Calculated properties

TaW3N6 (P63/mcm), face: (0 0 1), rich: N by r2SCAN -> minimum surface energy among (001) terminations at the N-rich end of the chemical potential range 2.45 J/m^2, (001) work function (most stable termination, N-rich limit) 3.71 eV